Relaxed structures from a DFT study of Al at the Σ11 (113)[1-10] symmetric tilt grain boundary in fcc Au

They can include metastable forms and reference structures, such as a clean host or a free molecule. Learned potentials proposed many of the starting structures, and made any amorphous part.

A slab (Au110), relaxed in r2SCAN with the first 15 atoms held:
110
Lattice="7.2911 4.8364 0 -7.2911 4.8364 0 0 0 38.85" pbc="T T F"
Au -6.555 5.043 18.676
Au -3.639 5.044 18.676
Au -0.722 5.044 18.676
Au 2.194 5.044 18.676
Au 5.11 5.044 18.676
Au -0.733 2.415 20.056
Au 2.183 2.415 20.056
Au -2.192 7.251 20.056
Au 0.725 7.251 20.056
Au 3.641 7.251 20.056
Au -6.576 5.046 21.42
Au -3.66 5.047 21.42
Au -0.744 5.047 21.42
Au 2.173 5.047 21.42
Au 5.089 5.047 21.42
Au -3.64 2.515 6.474
Au -0.724 2.515 6.474
Au 2.193 2.515 6.474
Au -2.182 7.351 6.474
Au 0.734 7.351 6.474
Au -5.099 4.704 7.405
Au -2.182 4.704 7.405
Au 0.734 4.704 7.405
Au 3.651 4.704 7.405
Au 6.567 4.704 7.405
Au -2.182 1.901 8.838
Au 0.734 1.901 8.838
Au -3.64 6.737 8.838
Au -0.724 6.737 8.838
Au 2.192 6.737 8.838
Au -3.641 4.107 10.019
Au -0.724 4.107 10.019
Au 2.192 4.107 10.019
Au 5.109 4.107 10.019
Au 0.734 8.943 10.019
Au -0.724 1.481 11.28
Au 2.192 1.481 11.28
Au -2.183 6.318 11.28
Au 0.734 6.318 11.28
Au 3.65 6.318 11.28
Au -5.099 3.693 12.529
Au -2.183 3.693 12.529
Au 0.734 3.693 12.529
Au 3.65 3.693 12.529
Au -0.724 8.53 12.529
Au 0.734 1.066 13.746
Au -3.641 5.903 13.746
Au -0.725 5.903 13.746
Au 2.192 5.903 13.746
Au 5.108 5.903 13.746
Au -3.641 3.263 15.029
Au -0.724 3.263 15.03
Au 2.192 3.263 15.029
Au -2.183 8.1 15.029
Au 0.734 8.1 15.029
Au -0.725 0.641 16.215
Au -5.099 5.477 16.215
Au -2.183 5.477 16.215
Au 0.734 5.477 16.215
Au 3.65 5.477 16.215
Au -2.184 2.835 17.539
Au 0.733 2.835 17.539
Au 3.649 2.835 17.539
Au -0.726 7.671 17.539
Au 2.191 7.671 17.538
Au -2.199 2.845 22.577
Au 0.718 2.845 22.577
Au 3.634 2.845 22.577
Au -0.741 7.681 22.577
Au 2.176 7.681 22.577
Au -0.741 0.647 23.875
Au -5.115 5.484 23.875
Au -2.199 5.484 23.875
Au 0.717 5.484 23.875
Au 3.634 5.484 23.875
Au -3.657 3.27 25.097
Au -0.741 3.27 25.097
Au 2.176 3.27 25.097
Au -2.199 8.106 25.097
Au 0.717 8.106 25.097
Au 0.718 1.057 26.337
Au -3.657 5.893 26.337
Au -0.74 5.893 26.337
Au 2.176 5.893 26.337
Au 5.093 5.893 26.337
Au -5.115 3.693 27.597
Au -2.198 3.693 27.597
Au 0.718 3.693 27.597
Au 3.635 3.693 27.597
Au -0.74 8.529 27.597
Au -0.74 1.525 28.821
Au 2.177 1.525 28.821
Au -2.198 6.362 28.822
Au 0.718 6.362 28.822
Au 3.635 6.362 28.821
Au -3.656 4.14 30.044
Au -0.739 4.14 30.044
Au 2.177 4.139 30.044
Au 5.093 4.14 30.044
Au 0.719 8.977 30.044
Au -0.74 1.158 31.708
Au -5.113 5.995 31.708
Au -2.197 5.994 31.708
Au 0.72 5.994 31.709
Au 3.635 5.995 31.708
Au -2.198 3.361 32.394
Au 0.719 3.361 32.394
Au 3.636 3.361 32.393
Au -0.738 8.197 32.393
Au 2.177 8.198 32.393

A slab (AlAu109), relaxed in r2SCAN with the first 15 atoms held:
110
Lattice="7.2911 4.8364 0 -7.2911 4.8364 0 0 0 38.85" pbc="T T F"
Au -6.555 5.043 18.676
Au -3.639 5.044 18.676
Au -0.722 5.044 18.676
Au 2.194 5.044 18.676
Au 5.11 5.044 18.676
Au -0.733 2.415 20.056
Au 2.183 2.415 20.056
Au -2.192 7.251 20.056
Au 0.725 7.251 20.056
Au 3.641 7.251 20.056
Au -6.576 5.046 21.42
Au -3.66 5.047 21.42
Au -0.744 5.047 21.42
Au 2.173 5.047 21.42
Au 5.089 5.047 21.42
Al 6.568 4.651 5.449
Au -0.726 2.235 6.251
Au -2.177 7.518 6.3
Au 0.726 7.517 6.3
Au -3.613 2.497 6.406
Au 2.161 2.497 6.406
Au -2.113 4.704 7.233
Au 0.66 4.704 7.233
Au -4.998 4.712 7.415
Au 3.546 4.712 7.416
Au 6.564 4.642 7.932
Au -3.58 6.777 8.738
Au 2.127 6.777 8.738
Au -2.231 1.98 8.827
Au 0.779 1.979 8.826
Au -0.726 6.706 8.776
Au -0.726 4.118 9.962
Au -3.616 4.153 9.986
Au 2.164 4.153 9.986
Au 5.017 4.091 10.144
Au 0.821 8.928 10.143
Au -0.726 1.481 11.245
Au 2.228 1.523 11.258
Au -2.175 6.306 11.267
Au 0.723 6.306 11.267
Au 3.611 6.359 11.258
Au -2.174 3.695 12.505
Au 0.723 3.695 12.506
Au -5.074 3.707 12.563
Au 3.623 3.707 12.564
Au -0.726 8.535 12.556
Au 0.737 1.084 13.73
Au -0.726 5.904 13.745
Au 5.103 5.92 13.73
Au -3.634 5.914 13.754
Au 2.183 5.914 13.754
Au -3.635 3.27 15.03
Au -0.725 3.268 15.017
Au 2.184 3.27 15.03
Au -2.182 8.107 15.038
Au 0.731 8.107 15.038
Au -0.725 0.649 16.206
Au -5.102 5.481 16.213
Au -2.181 5.479 16.216
Au 0.731 5.479 16.216
Au 3.651 5.481 16.213
Au -2.182 2.834 17.539
Au 0.731 2.834 17.539
Au 3.647 2.835 17.54
Au -0.726 7.674 17.543
Au 2.193 7.671 17.54
Au -2.198 2.842 22.565
Au 0.717 2.842 22.565
Au 3.636 2.841 22.569
Au -0.741 7.679 22.576
Au 2.174 7.677 22.569
Au -0.741 0.645 23.873
Au -5.116 5.482 23.881
Au -2.198 5.488 23.886
Au 0.715 5.488 23.886
Au 3.634 5.482 23.881
Au -3.659 3.272 25.072
Au -0.741 3.278 25.079
Au 2.176 3.272 25.071
Au -2.194 8.11 25.094
Au 0.712 8.11 25.094
Au 0.71 1.066 26.343
Au -3.659 5.909 26.35
Au 2.176 5.909 26.35
Au 5.098 5.902 26.343
Au -0.741 5.928 26.369
Au -2.207 3.698 27.536
Au 0.725 3.698 27.537
Au -5.142 3.694 27.567
Au 3.659 3.694 27.567
Au -0.741 8.538 27.633
Au -0.741 1.484 28.83
Au 2.18 1.476 28.826
Au 3.629 6.313 28.826
Au -2.213 6.369 28.86
Au 0.73 6.369 28.86
Au -0.741 4.102 29.945
Au -3.662 4.104 29.951
Au 2.18 4.104 29.951
Au 5.145 4.224 30.173
Au 0.664 9.06 30.173
Au -2.181 2.015 31.384
Au 0.699 2.015 31.383
Au -0.741 6.933 31.363
Au -3.575 7.028 31.497
Au 2.093 7.028 31.497
Au -2.141 4.692 32.312
Au 0.659 4.692 32.312
Au -4.925 4.827 32.329
Au 3.443 4.827 32.329

A slab (Au110), relaxed in r2SCAN with the first 15 atoms held:
110
Lattice="7.2911 4.8364 0 -7.2911 4.8364 0 0 0 38.85" pbc="T T F"
Au -6.555 5.043 18.676
Au -3.639 5.044 18.676
Au -0.722 5.044 18.676
Au 2.194 5.044 18.676
Au 5.11 5.044 18.676
Au -0.733 2.415 20.056
Au 2.183 2.415 20.056
Au -2.192 7.251 20.056
Au 0.725 7.251 20.056
Au 3.641 7.251 20.056
Au -6.576 5.046 21.42
Au -3.66 5.047 21.42
Au -0.744 5.047 21.42
Au 2.173 5.047 21.42
Au 5.089 5.047 21.42
Au 6.559 4.637 5.172
Au -3.61 2.445 6.434
Au -0.725 2.356 6.359
Au 2.16 2.445 6.435
Au -2.194 7.376 6.37
Au 0.741 7.379 6.37
Au -2.138 4.672 7.284
Au 0.688 4.674 7.282
Au -5.029 4.658 7.436
Au 3.58 4.658 7.436
Au 6.567 4.599 7.814
Au -2.207 1.944 8.843
Au 0.756 1.944 8.843
Au -3.6 6.741 8.773
Au -0.725 6.684 8.796
Au 2.149 6.741 8.771
Au -3.63 4.121 10.003
Au -0.725 4.107 9.998
Au 2.18 4.122 10.002
Au 5.065 4.095 10.095
Au 0.777 8.931 10.095
Au -0.725 1.477 11.274
Au 2.222 1.498 11.265
Au -2.179 6.302 11.271
Au 0.729 6.302 11.271
Au 3.619 6.334 11.265
Au -5.097 3.694 12.537
Au -2.183 3.685 12.518
Au 0.733 3.685 12.518
Au 3.647 3.694 12.537
Au -0.725 8.519 12.556
Au 0.739 1.068 13.735
Au -0.725 5.892 13.745
Au 5.102 5.904 13.735
Au -3.636 5.899 13.752
Au 2.186 5.899 13.752
Au -3.642 3.262 15.021
Au -0.725 3.26 15.023
Au 2.192 3.261 15.021
Au -2.184 8.098 15.04
Au 0.734 8.098 15.04
Au -0.725 0.642 16.206
Au -5.101 5.477 16.214
Au -2.182 5.473 16.217
Au 0.732 5.473 16.217
Au 3.651 5.477 16.214
Au -2.183 2.832 17.536
Au 0.732 2.832 17.536
Au 3.645 2.834 17.541
Au -0.726 7.672 17.544
Au 2.195 7.67 17.541
Au -2.198 2.843 22.564
Au 0.716 2.843 22.564
Au 3.635 2.841 22.57
Au -0.741 7.679 22.576
Au 2.174 7.678 22.57
Au -0.742 0.647 23.873
Au -5.117 5.482 23.881
Au -2.199 5.489 23.887
Au 0.715 5.489 23.886
Au 3.633 5.482 23.881
Au -3.659 3.271 25.072
Au -0.742 3.277 25.08
Au 2.174 3.271 25.072
Au -2.195 8.11 25.093
Au 0.71 8.11 25.093
Au 0.709 1.065 26.343
Au 5.097 5.901 26.343
Au -3.66 5.908 26.35
Au -0.742 5.927 26.367
Au 2.176 5.908 26.35
Au -2.208 3.697 27.537
Au 0.723 3.697 27.537
Au -5.143 3.693 27.566
Au 3.658 3.693 27.566
Au -0.743 8.536 27.634
Au -0.743 1.481 28.829
Au 2.178 1.474 28.828
Au 3.627 6.311 28.828
Au -2.214 6.367 28.858
Au 0.728 6.367 28.858
Au -0.743 4.099 29.946
Au -3.664 4.102 29.951
Au 2.178 4.102 29.951
Au 5.143 4.221 30.173
Au 0.662 9.058 30.173
Au -2.183 2.011 31.384
Au 0.697 2.012 31.384
Au -0.743 6.929 31.362
Au -3.577 7.023 31.495
Au 2.091 7.023 31.495
Au -2.142 4.688 32.312
Au 0.656 4.688 32.312
Au -4.927 4.823 32.329
Au 3.441 4.823 32.329

A slab (Au110), relaxed in r2SCAN with the first 15 atoms held:
110
Lattice="7.2911 4.8364 0 -7.2911 4.8364 0 0 0 38.85" pbc="T T F"
Au -6.555 5.043 18.676
Au -3.639 5.044 18.676
Au -0.722 5.044 18.676
Au 2.194 5.044 18.676
Au 5.11 5.044 18.676
Au -0.733 2.415 20.056
Au 2.183 2.415 20.056
Au -2.192 7.251 20.056
Au 0.725 7.251 20.056
Au 3.641 7.251 20.056
Au -6.576 5.046 21.42
Au -3.66 5.047 21.42
Au -0.744 5.047 21.42
Au 2.173 5.047 21.42
Au 5.089 5.047 21.42
Au -3.658 2.513 6.475
Au -0.742 2.514 6.475
Au 2.175 2.515 6.473
Au -2.199 7.351 6.474
Au 0.717 7.35 6.475
Au -5.116 4.705 7.404
Au -2.2 4.705 7.404
Au 0.717 4.704 7.406
Au 3.633 4.704 7.407
Au 6.55 4.704 7.406
Au -2.199 1.901 8.839
Au 0.717 1.902 8.838
Au -3.657 6.738 8.838
Au -0.741 6.738 8.838
Au 2.175 6.738 8.839
Au -3.656 4.106 10.019
Au -0.74 4.107 10.019
Au 2.176 4.106 10.02
Au 5.094 4.107 10.021
Au 0.719 8.943 10.019
Au -0.738 1.478 11.28
Au 2.178 1.477 11.28
Au -2.197 6.314 11.28
Au 0.719 6.314 11.28
Au 3.636 6.314 11.28
Au -5.112 3.69 12.529
Au -2.195 3.69 12.528
Au 0.721 3.69 12.529
Au 3.638 3.69 12.529
Au -0.737 8.526 12.529
Au 0.723 1.065 13.745
Au -3.652 5.901 13.745
Au -0.735 5.901 13.745
Au 2.181 5.901 13.745
Au 5.098 5.902 13.745
Au -3.649 3.263 15.029
Au -0.732 3.263 15.029
Au 2.184 3.263 15.029
Au -2.191 8.1 15.029
Au 0.726 8.1 15.029
Au -0.73 0.641 16.214
Au -5.105 5.477 16.214
Au -2.189 5.477 16.214
Au 0.728 5.477 16.214
Au 3.644 5.477 16.214
Au -2.187 2.834 17.539
Au 0.73 2.834 17.538
Au 3.646 2.834 17.538
Au -0.729 7.67 17.538
Au 2.188 7.67 17.538
Au -2.199 2.84 22.572
Au 0.717 2.84 22.572
Au 3.634 2.84 22.572
Au -0.741 7.677 22.572
Au 2.176 7.677 22.572
Au -0.742 0.641 23.879
Au -5.117 5.477 23.88
Au -2.2 5.477 23.88
Au 0.716 5.477 23.88
Au 3.633 5.477 23.88
Au -3.659 3.263 25.087
Au -0.742 3.263 25.086
Au 2.174 3.263 25.087
Au -2.201 8.099 25.087
Au 0.716 8.099 25.086
Au 0.716 1.059 26.35
Au -3.659 5.895 26.35
Au -0.742 5.895 26.349
Au 2.174 5.895 26.35
Au 5.091 5.895 26.35
Au -5.117 3.678 27.57
Au -2.201 3.678 27.57
Au 0.716 3.678 27.57
Au 3.632 3.678 27.57
Au -0.743 8.515 27.57
Au -0.743 1.473 28.845
Au 2.174 1.473 28.845
Au -2.201 6.31 28.845
Au 0.716 6.31 28.845
Au 3.632 6.31 28.845
Au -3.659 4.103 30.016
Au -0.743 4.104 30.016
Au 2.174 4.104 30.016
Au 5.09 4.103 30.016
Au 0.715 8.94 30.016
Au -2.201 2.071 31.455
Au 0.716 2.071 31.455
Au -3.659 6.907 31.455
Au -0.743 6.907 31.455
Au 2.174 6.907 31.455
Au -5.118 4.716 32.381
Au -2.201 4.716 32.381
Au 0.715 4.716 32.381
Au 3.632 4.716 32.381
Au 6.549 4.716 32.381
